Computed values

(100)-oriented monoclinic Pt-Ag compound Pt5Ag6 surface (C2/m), film thickness 9.1 Å by DFT (PBEsol) → surface energy per unit area 1.82 J/m2
(010)-oriented monoclinic strontium tantalum fluoride SrTaF7 surface (P21/m), film thickness 7.2 Å by DFT (r2SCAN) → surface energy per unit area 0.29 J/m2
(110)-oriented tetragonal Sc-Ru-In compound ScRuIn surface (I4mm), film thickness 11.8 Å by vdW-DF3-opt1 (remark: doubtful: it includes the strain energy of another functional's geometry) → surface energy per unit area 1.66 J/m2
(11-20)-oriented rhombohedral gadolinium thallium telluride GdTlTe2 surface (R-3m), film thickness 8.8 Å by DFT (PBEsol) → surface energy per unit area 0.51 J/m2